Task: estimate the DFT-r2SCAN result for Hf₀.₅Zr₀.₅O₂:Al,Si (P21/c monoclinic), Al on 12.5% and Si on 6.25% of cation sites, compensating vacancies on 3.12% of O sites (stress-free, one quasi-random Hf13Zr13Al4Si2O62 cell) (remark: not checked against measurements).
Answer: shortest edge of the pseudocubic cell 5.086 Å, middle edge of the pseudocubic cell 5.122 Å and longest edge of the pseudocubic cell 5.337 Å

Q: What does RPBE//rev-vdW-DF2 give for the reaction tmm* → CH2C(CH)CH2* + H* on Ru/Si-terminated CsCl-type RuSi(110) (tmm: trimethylenemethane) (remark: not checked against measurements)?
A: The reaction energy (each species adsorbed separately) is 0.73 eV.

Q: What does r2SCAN+rVV10 give for monoclinic (P21/c) Hf0.5Zr0.5O2 with Gd on 6.25% of the cation sites and Ta on 6.25% of the cation sites (stress-free, one quasi-random Hf14Zr14Gd2Ta2O64 cell)?
A: The mean Bader charge of Gd is 2.19 e, the mean Bader charge of Hf is 2.72 e, the mean Bader charge of Zr is 2.68 e, the mean Bader charge of Ta is 3.04 e and the mean Bader charge of O is -1.35 e.

Q: What does r2SCAN+rVV10 give for Ta on W's site beside O on Se's site in free-standing monolayer 2H-WSe2 (remark: not checked against measurements)?
A: The binding energy (positive if they attract) (between neutral defects) is 0.27 eV.

Task: estimate the ωB97X-D3(BJ) result for the formation of Mo(NH₂)(OH)Cl₄ from MoOCl₄ and NH₃ via gas-phase addition.
Answer: reaction entropy at 298 K and 1 bar -138.6 J/(mol K) and zero-point contribution to the reaction enthalpy 8.4 kJ/mol

Task: estimate the PBE0-D3(BJ)//ωB97X-D3(BJ) result for the gas-phase ion-pair formation e⁻ + WO(OH)2 → W(OH)2⁺ + O⁻ + e⁻ (remark: not checked against measurements).
Answer: thermochemical threshold energy at 0 K 12.95 eV

Q: What does harmonic transition-state theory on RPBE//rev-vdW-DF2 give for the bond scission of adsorbed CH₃CCH that gives CH₂CCH* and H* on molybdenum (321)?
A: The log10 of the forward rate constant in s⁻¹ (200 °C) is 8.1, the log10 of the forward rate constant in s⁻¹ (300 °C) is 8.9, the log10 of the forward rate constant in s⁻¹ (400 °C) is 9.4, the log10 of the backward rate constant in s⁻¹ (300 °C, per site at unit coverages) is 8.2 and the log10 of the reaction probability per collision from the gas (300 °C) is 0.0.

Task: estimate the DFT-r2SCAN result for B substituting for Si at the coincidence interface of C54 TiSi2(001) with Ti-terminated TiN(111) (one solute atom per 1.38 nm², matched at 7:19 surface cells, rotated by 4.2°, TiN strained by -3.1% and -3.6%, with a the shortest axis and c the longest) (remark: not checked against measurements; an idealized interface, with no sites tried inside the TiN; the host has moments that may be an artifact; the interface was relaxed in a higher electronic state; the solute relaxes over 1 Å off that site).
Answer: segregation energy from a substitutional site in bulk TiSi2 (negative if bound) (most stable site) -1.23 eV

Task: estimate the r2SCAN + SOC result for orthorhombic TiPdGe in Pnma (r2SCAN structure, axes b < a < c) (remark: its Fermi surface is small, so slight doping could change this greatly).
Answer: ballistic conductance per area (across the (001) plane) 0.0435 ×10¹⁵ S/m², ballistic conductance per area (across the (100) plane) 0.0406 ×10¹⁵ S/m², ballistic conductance per area (across the (010) plane) 0.0516 ×10¹⁵ S/m², ballistic conductance per area (across the (110) plane) 0.0501 ×10¹⁵ S/m², ballistic conductance per area (across the (101) plane) 0.0413 ×10¹⁵ S/m² and ballistic conductance per area (across the (011) plane) 0.0501 ×10¹⁵ S/m²

Task: estimate the DFT-r2SCAN result for rhombohedral PtTe in R3̄m (r2SCAN structure) (remark: without dispersion, so weakly bound layers or chains may lie too far apart).
Answer: mean Fermi velocity 8.55 ×10⁵ m/s

Task: estimate the transition-state theory on ωB97M(2)//PBE0-D3(BJ) result for the gas-phase reaction MoCp(allyl)(CO)2 + NH3 → Mo(allyl)(NH2)(CO)2 + CpH (remark: not checked against measurements; the barrier from the reactants' complex may be much higher).
Answer: log10 of the rate per molecule in s⁻¹ under 100 Pa of the co-reactant (200 °C) -23.6, log10 of the rate per molecule in s⁻¹ under 100 Pa of the co-reactant (300 °C) -19.0 and log10 of the rate per molecule in s⁻¹ under 100 Pa of the co-reactant (400 °C) -15.8

Q: What does r2SCAN+rVV10 give for a free-standing (001) film of 6 cation layers cut from antipolar orthorhombic (Pbca) ZrO2 (indexed on a 10.1 × 5.3 × 5.1 Å cell, bare) (remark: not checked against measurements)?
A: The surface stress along the cell's 5.26 Å edge (positive if tensile) is 0.79 N/m, the surface stress perpendicular to the cell's 5.26 Å edge (positive if tensile) is 1.09 N/m and the magnitude of the shear surface stress along the cell's 5.26 Å edge is 0.00 N/m.